Al at the fcc Cu Σ13 (320)[001] symmetric tilt boundary, areal solute density 1/0.69 nm⁻² / DFT (PBEsol) (remark: the same calculation in r2SCAN missed its lab check) / minimum segregation energy over all sites, relative to a substitutional site in bulk Cu (negative if bound) -0.24 eV
a-SiO$_2$ with an OH site density of 4.1 sites/nm², (cyclopentadienyl)tris(dimethylamido)hafnium adsorbed on a full inhibitor layer of butanoic acid (bound by nPrCOOH + OH* → C4H7O2* + H2O; 3.4 per nm²), less one molecule per cell,, in-plane cell area 1.45 nm², pressure of the gas 10 Pa / transition-state theory on ωB97M-V//r2SCAN+rVV10 (remark: not checked against measurements; one patch of a glass that a learned potential made; the slab has a lower form; with estimated vibrations) / base-10 logarithm of the equilibrium fractional coverage of the intact adsorbate at 250 °C, without reactions -3.5
clean W(110) surface, bis(ethylcyclopentadienyl)ruthenium adsorbed on a full inhibitor layer of butanal (bound by butanal → C4H7O* + ½ H2; 4.0 per nm²), less one molecule per cell,, lateral cell area: 1.48 nm² / rev-vdW-DF2//r2SCAN+rVV10 (remark: not checked against measurements) / adsorption energy of the intact molecule, negative when bound -0.82 eV
reaction NH2* + NH* → NH3* + N* on Hf/N-terminated HfN(100) / RPBE//rev-vdW-DF2 (remark: not checked against measurements; the program warned about an electronic state) / energy change of the surface reaction, each species adsorbed on its own 1.52 eV
RuHfSi (Ima2), r²SCAN meta-GGA geometry, axes labelled b, a, c from longest to shortest / HSE06 + Boltzmann transport with a constant mean free path (remark: the same calculation in r2SCAN missed its lab check; so anisotropic that a polycrystal's value can lie far from the mean) / 295 K Hall concentration (unsigned, from the mean Hall coefficient) 1.44 ×10²² cm⁻³ / ratio of Hall mobility to mean free path (in nm) at 295 K 1.24 cm²/(V s)
B1-phase GaN with Y occupying 16.7% of cation sites, no applied stress, one SQS realization with cell contents Ga$_{40}$Y$_8$N$_{48}$ / r2SCAN+rVV10 / volume/cation 21.64 Å³
BF3 adsorbed on Ru(0001) / detailed balance with unit sticking on rev-vdW-DF2 (remark: this method missed its lab check on binding energies) / log10(k$_{des}$/s⁻¹) at 200 °C 12.9 / log10(k$_{des}$/s⁻¹) at 300 °C 13.0 / log10(k$_{des}$/s⁻¹) at 400 °C 13.1
SiH$_3$OC(CH$_3$)(CHC(CH$_3$)(O))* on Ir(111) / RPBE//rev-vdW-DF2 (remark: the same calculation in rev-vdW-DF2 missed its lab check; a lower, chelated state may have been missed) / adsorption energy (negative values indicate binding) 0.44 eV / E$_{form}$ using CH$_4$, H$_2$O, SiH$_4$ and H$_2$ gases as references 6.64 eV
the aqueous cleavage of the Si-O bond of Si(OSiH3)3-OSiH3 (a cluster model of SiO2) by water (helped by H3PO4), 3 further explicit waters, etchant at 1 mol/L, an alternative to the lowest path found, associative path / LC-ωPBE-D3(BJ)/SMD//B3LYP-D4 (remark: this method missed its lab check) / Gibbs energy of activation at 25 °C taken as the largest increase from the reactants or any preceding minimum 90.3 kJ mol⁻¹
4H-SiC (P63mc), interstitial Na, 4H polytype, charge +1, no free-carrier scattering, 1e20 defects/cm³ / HSE06 (partly with r2SCAN force constants) + T-matrix and Boltzmann transport (remark: the same calculation in r2SCAN missed its lab check on dopants that give free carriers; the defect's scattering is probably a little low; from a small supercell, whose images affect the defect strongly) / avg. phonon-defect scattering rate (ΔIFC only, f = 2 THz) 0.049 ns⁻¹ / avg. phonon-defect scattering rate (ΔIFC only, f = 3 THz) 0.26 ns⁻¹ / avg. phonon-defect scattering rate (ΔIFC only, f = 4 THz) 0.86 ns⁻¹ / avg. phonon-defect scattering rate (ΔIFC only, f = 6 THz) 5.2 ns⁻¹ / avg. phonon-defect scattering rate (ΔIFC only, f = 8 THz) 35 ns⁻¹ / avg. phonon-defect scattering rate (ΔIFC only, f = 12 THz) 120 ns⁻¹
SiH$_2$Cl$_2$ adsorbate on the clean (110) surface of tantalum, coverage 0.81 per nm², reacted: split into SiH (on Ta), H (on Ta) and 2 × Cl (on Ta), 1 Si-H and 2 Si-Cl bonds opened / r2SCAN+rVV10 / net atomic (Bader) charge on the original adsorbate atoms -2.78 e / adsorption-induced work function change -0.23 eV
wurtzite ZnO with Mn on 8.33% of the cation sites, stress-free, one quasi-random Zn44Mn4O48 cell / hybrid DFT (HSE06) (remark: not checked against measurements) / squared thickness-mode coupling factor k_t² 7.4 %
amorphous multicomponent oxide with In, Ga and Zn cations in a mole ratio of 2:1:1, In atom (bonded to 5 O; 3.85 Å from the defect) at interstitial H (charge +1; as a hydroxyl; nearest metals In at 2.4 Å, In at 2.5 Å, Ga at 2.6 Å, In at 2.8 Å and In at 3.0 Å) / LAK on r2SCAN geometries (remark: such values missed their lab check, which had only other elements; a learned potential made the glass) / QCC C_Q for In-115 260 MHz
4H-Ag / RPBE + Boltzmann transport / ρ$_{ph}$ along the a axis at 373 K 3.00 uOhm cm / phonon-limited electrical resistivity along c at 373 K 2.92 uOhm cm / phonon-limited electrical resistivity at 373 K, averaged over directions 2.97 uOhm cm
amorphous InGaZnO4 (cooled at 270 K/ps), O atom (bonded to 2 Ga; 3.86 Å from the defect) at an O vacancy holding one H (charge -1; as H on metal; the missing O was bonded to 1 In, 1 Ga and 1 Zn; nearest metals Zn at 1.5 Å, Ga at 2.0 Å, In at 2.8 Å, In at 3.2 Å and Ga at 3.3 Å) / DFT (r2SCAN) (remark: such values missed their lab check; a learned potential made the glass; it may ionize in a larger cell; metals trap two of the electrons, and in HSE06 such forms are almost never as stable as charge +1) / electric quadrupole coupling constant C_Q of the O-17 nucleus -6.00 MHz / quadrupolar asymmetry 0.43
the reaction BHN(C(CH3)(NCH(CH3)2))(CH(CH3)2)* → iPr-amd* + BH* on Co(0001), iPr-amd: N,N'-diisopropylacetamidinate / RPBE//rev-vdW-DF2 (remark: not checked against measurements) / energy change of the surface reaction, each species adsorbed on its own 0.99 eV
cerium-doped ZrO$_2$, monoclinic P21/c polymorph, 6.25% cation-site doping, coherent with the (001) plane of the polar phase at -1% biaxial strain, in its own most stable orientation, one SQS supercell (Zr$_{30}$Ce$_2$O$_{64}$) / DFT (PBEsol) (remark: not checked against measurements) / ε$_r$^S (static, mean) 20.9 / clamped out-of-plane static dielectric constant with the long axis normal to the film and the 2-fold axis in-plane 17.6 / tr(ε$_∞$)/3 5.47 / lowest principal static κ at fixed strain 17.4 / intermediate principal low-frequency dielectric constant at constant strain, ionic plus electronic 22.0 / largest eigenvalue of the static dielectric tensor at fixed strain 23.2
the aqueous conversion of [CdF2(H2O)4] (distorted octahedral, singlet) to [CdF2(H2O)2] (tetrahedral, singlet), balanced by liquid water / r2SCAN-D4/SMD//B3LYP-D4 with no outer waters (remark: not checked against measurements) / ΔG°(25 °C) 9.4 kJ mol⁻¹
the gas-phase dissociation MnI(CO)5⁺ → Mn(CO)5 + I⁺ / ωB97M-V//ωB97X-D3(BJ) (remark: not checked against measurements; includes a large, rough spin-orbit shift; the double hybrid and the other functionals disagree) / energy of dissociation at 0 K 4.53 eV
rock salt Al0.75Sc0.25N with Gd on 12.5% of the cation sites, stress-free, one quasi-random Al30Sc12Gd6N48 cell / r2SCAN+rVV10 / effective coordination number around N 5.1 / mean N bond length 2.101 Å
CH$_2$NH* dissociation to CHNH* + H* on Si-terminated IrSi(011) (cell axes ordered b < a < c) / harmonic transition-state theory on rev-vdW-DF2 (remark: this method missed its lab check on barriers) / lg(k$_{fwd}$/s⁻¹) at 200 °C 10.2 / lg(k$_{fwd}$/s⁻¹) at 300 °C 10.7 / lg(k$_{fwd}$/s⁻¹) at 400 °C 11.1 / log10 k$_b$ (s⁻¹ per site, unit coverages) at 300 °C 7.5 / log10 of the reactive sticking coefficient at 300 °C 0.0
amorphous In-Ga-Zn oxide (In:Ga:Zn = 1:4:1), O atom (of a hydroxyl; neighbours Ga at 1.87 Å (which has 4 O), Ga at 2.11 Å (6 O), Ga at 2.22 Å (5 O); H at 1.008 Å; 1.01 Å from the defect) at an O vacancy holding two H (charge +2; as one H on metal and a hydroxyl; the missing O was bonded to 1 In and 2 Ga; nearest metals Ga at 1.6 Å, Ga at 2.0 Å, In at 2.6 Å, Ga at 3.2 Å and Ga at 3.3 Å) / HSE06 ΔSCF on r2SCAN geometries (remark: a learned potential made the glass; without the cell's charged background, about 0.2 eV higher per unit of positive charge) / O 1s chemical shift in binding energy, referenced to the average of all O sites in the defect-free film 1.27 eV
chromium interstitial embedded in the layer of an unsupported 2H-WSe$_2$ monolayer / r2SCAN+rVV10 + spin-orbit coupling (remark: the same atoms are lower as another defect; such values missed their lab check) / (+2/+1) defect level above the top of the valence band -0.46 eV / (+2/+1) defect level below the bottom of the conduction band 1.87 eV / vacuum-referenced (+2/+1) charge transition level -5.55 eV / (+1/0) defect level above the top of the valence band 0.45 eV / (+1/0) defect level below the bottom of the conduction band 0.96 eV / vacuum-referenced (+1/0) charge transition level -4.64 eV
amorphous ternary oxide containing gallium and zinc in a mole ratio of 2 to 1, O atom (bonded to 2 Ga and 1 Zn at 1.85 to 1.96 Å), pristine, quenched model 2 / r2SCAN with semicore states (remark: such values missed their lab check; a learned potential made the glass) / electric quadrupole coupling constant C_Q of the O-17 nucleus 5.74 MHz